DFT results

crystal, case, theory, remark, result
elementary step cyclo[C(CH2CH2)CHCHCHCHCH]* → cyclo[C(CHCH2)CHCHCHCHCH]* + H* on the Ru(10-15) surface, -, harmonic transition-state theory on RPBE//rev-vdW-DF2, -, "log10 of the forward rate constant in s⁻¹ at 200 °C 8.3; log10 of the forward rate constant in s⁻¹ at 300 °C 9.1; log10 of the forward rate constant in s⁻¹ at 400 °C 9.7; lg(k_rev/s⁻¹) at 300 °C, site-normalised, unit coverages 3.2"
elementary step RhO(CH2CHCHCH2)* + * → Rh(CH2CHCHCH2)* + O* on Rh(111), -, harmonic transition-state theory on rev-vdW-DF2, this method missed its lab check on barriers; the saddle has no imaginary mode on a rigid slab; DFT didn't follow the whole path, "log10 of the forward rate constant in s⁻¹ at 200 °C 12.4; log10 of the forward rate constant in s⁻¹ at 300 °C 12.4; log10 of the forward rate constant in s⁻¹ at 400 °C 12.5; lg(k_rev/s⁻¹) at 300 °C, site-normalised, unit coverages 11.0"
decomposition of surface-bound NHNH to 2 surface-bound NH fragments on the Ir(111) facet, -, harmonic transition-state theory on RPBE//rev-vdW-DF2, -, "log10 of the forward rate constant in s⁻¹ at 200 °C 0.8; log10 of the forward rate constant in s⁻¹ at 300 °C 2.9; log10 of the forward rate constant in s⁻¹ at 400 °C 4.4; lg(k_rev/s⁻¹) at 300 °C, site-normalised, unit coverages -8.8; log10 of the reactive sticking probability at 300 °C -3.7"
elementary step CH3C(CH3)NH* + * → CH3C(CH3)N* + H* on Mo(110), -, harmonic transition-state theory on r2SCAN+rVV10//rev-vdW-DF2, the same calculation in rev-vdW-DF2 missed its lab check on barriers, "log10 of the forward rate constant in s⁻¹ at 200 °C 8.3; log10 of the forward rate constant in s⁻¹ at 300 °C 9.3; log10 of the forward rate constant in s⁻¹ at 400 °C 10.0; lg(k_rev/s⁻¹) at 300 °C, site-normalised, unit coverages -1.9; log10 of the reactive sticking probability at 300 °C 0.0"
dissociation of adsorbed AlCl into adsorbed Al and adsorbed Cl on Al/Co-terminated CoAl(110), -, harmonic transition-state theory on optB88-vdW//rev-vdW-DF2, the same calculation in rev-vdW-DF2 missed its lab check on barriers, "log10 of the forward rate constant in s⁻¹ at 200 °C 1.8; log10 of the forward rate constant in s⁻¹ at 300 °C 3.7; log10 of the forward rate constant in s⁻¹ at 400 °C 5.0; lg(k_rev/s⁻¹) at 300 °C, site-normalised, unit coverages 9.4; log10 of the reactive sticking probability at 300 °C 0.0"
cyclo[C(O)CH2CHCHCHCHCH2CH](ads) + O(ads) → cyclo[C(O)CH2CHCHCHCHCHCH](ads) + OH(ads) on Cu(111), -, harmonic transition-state theory on r2SCAN+rVV10//rev-vdW-DF2, the same calculation in rev-vdW-DF2 missed its lab check on barriers, "log10 of the forward reaction rate per site in s⁻¹ at unit coverages and 200 °C 8.7; log10 of the forward reaction rate per site in s⁻¹ at unit coverages and 300 °C 9.4; log10 of the forward reaction rate per site in s⁻¹ at unit coverages and 400 °C 9.9; lg(k_rev/s⁻¹) at 300 °C, site-normalised, unit coverages 3.6"
"O atom transfer from adsorbed CH3C(CH)O to the Si-terminated CoSi2(111) surface, leaving CH3CCH*", -, harmonic transition-state theory on optB88-vdW//rev-vdW-DF2, the same calculation in rev-vdW-DF2 missed its lab check on barriers, "log10 of the forward rate constant in s⁻¹ at 200 °C -1.0; log10 of the forward rate constant in s⁻¹ at 300 °C 1.3; log10 of the forward rate constant in s⁻¹ at 400 °C 3.0; lg(k_rev/s⁻¹) at 300 °C, site-normalised, unit coverages 2.2"
reaction Ni(iPr-amd)2* → Ni(CH3CH(CH2)NC(CH3)NCH(CH3)CH3)(iPr-amd)* + H* on Al/Ni-terminated NiAl(110) precovered with 8.5 H per nm², "1.64 nm² cell, iPr-amd: N,N'-diisopropylacetamidinate", harmonic transition-state theory on r2SCAN+rVV10//rev-vdW-DF2, "the same calculation in rev-vdW-DF2 missed its lab check on clean surfaces' barriers; may be too fast, as any rise to the separated fragments isn't counted", log10 of the forward rate constant in s⁻¹ at 200 °C 2.3; log10 of the forward rate constant in s⁻¹ at 300 °C 4.3; log10 of the forward rate constant in s⁻¹ at 400 °C 5.8
surface reaction PH* → H* + P* on the Si-terminated MnP-type RhSi(011) surface (axes b < a < c), -, harmonic transition-state theory on optB88-vdW//rev-vdW-DF2, the same calculation in rev-vdW-DF2 missed its lab check on barriers, "log10 of the forward rate constant in s⁻¹ at 200 °C 7.6; log10 of the forward rate constant in s⁻¹ at 300 °C 8.6; log10 of the forward rate constant in s⁻¹ at 400 °C 9.3; lg(k_rev/s⁻¹) at 300 °C, site-normalised, unit coverages 7.3"
the reaction SiHCl3* → SiHCl2* + Cl* on Si-terminated C49-TiSi2(021) (axes a < c < b), -, harmonic transition-state theory on r2SCAN+rVV10//rev-vdW-DF2, "the same calculation in rev-vdW-DF2 missed its lab check on barriers; a lower path, on which other bonds change too, may exist; the saddle is mainly another motion than the bond's breaking; further bonds break past the saddle", "log10 of the forward rate constant in s⁻¹ at 200 °C 7.2; log10 of the forward rate constant in s⁻¹ at 300 °C 8.0; log10 of the forward rate constant in s⁻¹ at 400 °C 8.6; lg(k_rev/s⁻¹) at 300 °C, site-normalised, unit coverages -3.1; log10 of the reactive sticking probability at 300 °C -5.2"
Ru(CH3CH(CH2)CH3)F4* → Ru(CH3C(CH2)CH3)F4* + H* on the Al-terminated RuAl(100) surface, -, harmonic transition-state theory on optB88-vdW//rev-vdW-DF2, the same calculation in rev-vdW-DF2 missed its lab check on barriers, "log10 of the forward rate constant in s⁻¹ at 200 °C -6.2; log10 of the forward rate constant in s⁻¹ at 300 °C -2.8; log10 of the forward rate constant in s⁻¹ at 400 °C -0.5; lg(k_rev/s⁻¹) at 300 °C, site-normalised, unit coverages -6.6"
"H atom transfer from adsorbed SiH3OH to the Si-terminated Mo3Si(110) surface, leaving SiH2OH*", -, harmonic transition-state theory on RPBE//rev-vdW-DF2, no saddle was found on the path, "log10 of the forward rate constant in s⁻¹ at 200 °C 10.5; log10 of the forward rate constant in s⁻¹ at 300 °C 11.0; log10 of the forward rate constant in s⁻¹ at 400 °C 11.4; lg(k_rev/s⁻¹) at 300 °C, site-normalised, unit coverages 13.1; log10 of the reactive sticking probability at 300 °C 0.0"
Al(Me-amd)(CH3)(a) → Al(CH3)(a) + Me-amd(a) over IrAl(110) with Al/Ir termination, "Me-amd: N,N'-dimethylacetamidinate", harmonic transition-state theory on rev-vdW-DF2, this method missed its lab check on barriers; the saddle has no imaginary mode on a rigid slab, "log10 of the forward rate constant in s⁻¹ at 200 °C 8.8; log10 of the forward rate constant in s⁻¹ at 300 °C 9.2; log10 of the forward rate constant in s⁻¹ at 400 °C 9.5; lg(k_rev/s⁻¹) at 300 °C, site-normalised, unit coverages 9.2"